formula & space group & case & functional & remark & result \\
\hline
reaction dmap* → CH3CHCH2N(CH3)CH3* + O* on Ni/Si-terminated NiSi(111) & - & dmap: 1-dimethylamino-2-propoxide & r2SCAN+rVV10//rev-vdW-DF2 & not checked against measurements & ΔE_rxn (species adsorbed separately) -1.32 eV \\
O vacancy in an Mo(110)–a-SiO2–Mo(110) sandwich containing 1.8 surplus O atoms per nm² & - & interface 2, a-SiO2 side, 7.7 Å from the electrode's surface plane, site bonded to 2 Si, 8.9×10¹³ /cm² & r2SCAN meta-GGA & one site in one model & charge state of the defect when the electrode sets the Fermi level 0.00 e; ΔN_Bader of the electrode due to the defect (positive for electrons gained) -0.04; shortest Si-Si distance across the vacancy 2.41 Å \\
amorphous phase of InGaZnO4 (270 K/ps quench) & - & H atom (neighbours Ga at 1.68 Å (which has 4 O), Zn at 1.97 Å (3 O); nearest O at 2.50 and 2.67 Å) at an O vacancy holding one H (charge -1; as H on metal; the missing O was bonded to 1 In, 1 Ga and 2 Zn; nearest metals Ga at 1.9 Å, In at 2.2 Å, Zn at 2.2 Å, Zn at 2.7 Å and Zn at 3.6 Å) & HSE06 on r2SCAN geometries & such values missed their lab check, which had only other elements; a learned potential made the glass; it may ionize in a larger cell; metals trap two of the electrons, and in HSE06 such forms are almost never as stable as charge +1 & C_Q(²H) 0.052 MHz; electric field gradient asymmetry parameter 0.15 \\
clean GaN(10-10) & - & Cl atom (bonded to Ga of the surface) of the adsorbed product of the step HfCl4 → HfCl3* + Cl*, at a coverage of 1.01/nm² & PBEsol ΔSCF on r2SCAN+rVV10 geometries & not checked against measurements; the product may have lower forms & Cl 2p3/2 binding energy minus that of Cl bonded to Hf in gaseous HfCl4 -2.99 eV \\
(101)-oriented α-cristobalite SiO2 with a single-silanol surface concentration of 4.9 × 10¹⁴ cm⁻² & - & Ta atom (in C8H24N4Ta; bonded to 4 N, and to O of the surface) of the adsorbed product of the step O-H* + Ta(NMe2)5 → O-Ta(NMe2)4* + HNMe2, at a coverage of 0.61/nm² & r2SCAN on r2SCAN+rVV10 geometries & the product may have lower forms & Ta Bader charge (ground state) 2.61 e; q_Bader(Ta) with the core hole (hole charge included) 2.34 e; ΔN_Bader of the adsorbate (core-hole state minus ground state, overestimates charge transfer) 0.18 \\
H-elimination step cyclo[C(CH)CHCHCHCH]* → cyclo[C(C)CHCHCHCH]* + H* on an Ru(0001) slab & - & - & rev-vdW-DF2 & - & transition-state C–H bond length for the bond being broken 1.60 Å; absolute value of the transition-state imaginary frequency, frozen slab 829 1/cm; q_Bader(ads) at the TS -0.76 e; ZPE(TS) − ZPE(reactant state) -0.12 eV \\
the product complex of the gas-phase silylation NbF5 + SiHCl3 → Nb(SiCl3)F4 + HF & - & singlet & ωB97M-V//ωB97X-D3(BJ) & not checked against measurements & H − H(separated reactants) at 298 K 122.9 kJ/mol \\
pre-abstraction complex for In(CH3)3 + CH3 → In(CH2)(CH3)2 + CH4 (gas phase) & - & total electron spin 1/2 & ωB97M-V//ωB97X-D3(BJ) & not checked against measurements & H − H(separated reactants) at 298 K -19.0 kJ/mol \\
CH3CH2CH2 adsorbed on Si-terminated Mo3Si(110) & - & - & rev-vdW-DF2 & - & minimum bond length from adsorbed-species carbon to surface silicon 1.93 Å; maximum C-C bond length within the adsorbate 1.53 Å \\
Sc-substituted polar orthorhombic HfO2 with Sc on 12.5% of cation sites and 3.12% of the O sites vacant to compensate it & - & ε_biax = +2%, (001) film, one Hf28Sc4O62 SQS, monodomain, axes: 1 long, 3 along P (P = 0 in fluorite) & r2SCAN+rVV10 & - & clamped-ion contribution to the piezoelectric constant e33 0.48 C/m²; e33^int -1.99 C/m²; clamped-ion C33 422 GPa \\
single gas-phase pair of neutral S and V atoms & - & zero of energy at infinitely separated atoms, lowest electronic state obtained & scalar-relativistic PBE0 & not checked against measurements & interaction energy ΔE_int at 1.1 Å 41.73 eV; interaction energy ΔE_int at 1.2 Å 26.32 eV; interaction energy ΔE_int at 1.3 Å 15.70 eV; interaction energy ΔE_int at 1.4 Å 8.376 eV; interaction energy ΔE_int at 1.5 Å 3.381 eV; interaction energy ΔE_int at 1.6 Å 0.034 eV \\
pristine Cu(100) & - & ordered monolayer of the phosphonic acid C10H6F17O3P (R-PO(OH)2 → RPO3* + H2, R = 1H,1H,2H,2H-perfluorodecyl), 1-molecule cell, 2.25 molecules/nm² & r2SCAN+rVV10 on rev-vdW-DF2 geometries & not checked against measurements & average reaction energy per adsorbate (uncoated surface and gas as reference, negative = favourable) -2.38 eV; surface work function prior to functionalisation 4.65 eV \\
monoclinic ZrO2 & P21/c & Rh on Zr's site & DD-RSH-CAM & less sure for a partly filled d or f shell; the carriers may be the host's own; a charge may not be stable & trap level E_t − E_v (+3/+1) 1.37 eV; trap depth E_c − E_t (+3/+1) 4.92 eV \\
the aqueous cleavage of the Ga-P bond of Ga(OH)2(H2O)-PH2 (a cluster model of GaP) by OH⁻ & - & 4 further explicit waters, etchant at 1 mol/L, hydrolysis & ωB97M-V/SMD//B3LYP-D4 & this method missed its lab check; the vibrations don't confirm a saddle; the metal has fewer neighbors than in many solids, so may react far more easily than its film; the metal may hold too few waters; ωB97M-V's barriers on metals are below measured ones & contribution of the gas-phase electronic energy to Δ‡G at T = 25 °C 166.5 kJ/mol; contribution of implicit solvation to the free energy of activation at 25 °C -60.4 kJ/mol; zero-point vibrational energy (ZPVE) contribution to the Gibbs energy of activation at 25 °C -9.9 kJ/mol; thermal enthalpy term in the activation free energy at 25 °C 1.9 kJ/mol; -TΔS term in the Gibbs free energy barrier at 25 °C -6.9 kJ/mol \\
amorphous ternary oxide containing indium and gallium in a mole ratio of 3 to 1 & - & O atom (neighbours In at 2.12 Å (which has 5 O), In at 2.13 Å (5 O), In at 2.21 Å (5 O), In at 2.44 Å (6 O); 1.59 Å from the defect) at an O vacancy (charge +2; the missing O was bonded to 3 In; nearest metals In at 2.3 Å, In at 2.4 Å, In at 2.5 Å, In at 2.8 Å and Ga at 3.7 Å), broadening of 1 eV, energy axis shifted so the ZnO peak matches experiment & r2SCAN with a full core hole & such values missed their lab check; a learned potential made the glass & E_peak (O K-edge XAS, peak 5 of 5) 547.0 eV \\
polar orthorhombic (Pca21) HfO2 with Al on 6.25% of the cation sites and compensating vacancies on 1.56% of the O sites & - & (001) film at -3% biaxial strain, one quasi-random Hf30Al2O63 cell, single domain, axis 1 the long one and 3 along the polarization as counted from fluorite & r2SCAN meta-GGA & not checked against measurements & effective piezoelectric coefficient d33,f of a clamped film along the film normal -0.10 pm/V \\